First-principles data

HSE06 run on Th2S3-type Ti2O3 finished: computed least direct gap = 1.01 eV, density = 5.37 g/cm³, energy above competing phases = 81 meV/atom [observed: Ti2O3 (trigonal, R-3c): density 4.6 g/cm³]
HSE06 run on stannite Ag2ZnSnS4 finished: computed least direct gap = 1.40 eV, computed band gap with spin-orbit coupling = 1.39 eV, density = 4.72 g/cm³, energy above competing phases = 19 meV/atom [observed: Ag2ZnSnS4 (pirquitasite, I-4): density 4.822 g/cm³ (calculated from X-ray cell, X-ray diffraction)]
HSE06 run on monoclinic Cu2HgSnSe3S (Cm, No. 8) finished: computed least direct gap = 0.43 eV
HSE06 run on orthorhombic Ca3Ga4O9 (Cmm2, No. 35) finished: computed least direct gap = 4.43 eV, computed band gap with spin-orbit coupling = 4.43 eV
HSE06 run on LiCuAl2Te4 (I-4) finished: computed least direct gap = 2.63 eV
r²SCANh run on In2V2O7 (C2/m) finished: computed least direct gap = 1.65 eV, computed band gap with spin-orbit coupling = 1.41 eV, density = 5.07 g/cm³, energy above competing phases = 27 meV/atom
HSE06 run on triclinic Sc2Ge2O7 (P-1, No. 2) finished: computed least direct gap = 5.41 eV, computed band gap with spin-orbit coupling = 5.30 eV
HSE06 run on tetragonal Cd2SnGeP4 (I-4, No. 82) finished: computed least direct gap = 1.41 eV
HSE06 run on alpha-Bi2O3 (P21/c) finished: computed least direct gap = 3.69 eV, density = 9.08 g/cm³, energy above competing phases = 7 meV/atom [observed: density 9.371 g/cm³ (α (bismite), X-ray); Bi2O3 (β, tetragonal, P-421c): band gap 2.58 eV]
HSE06 run on monoclinic Ag2In2GeS6 (Cc, No. 9) finished: computed least direct gap = 2.02 eV [observed: optical gap 2.0 eV (single crystal, 200 K)]
HSE06 run on monoclinic As2Te2S (P2_1/c, No. 14) finished: computed least direct gap = 1.59 eV, computed band gap with spin-orbit coupling = 1.49 eV
HSE06 run on trigonal YCuSeS (P3m1, No. 156) finished: computed least direct gap = 2.85 eV, computed band gap with spin-orbit coupling = 2.25 eV, density = 4.94 g/cm³, energy above competing phases = -4 meV/atom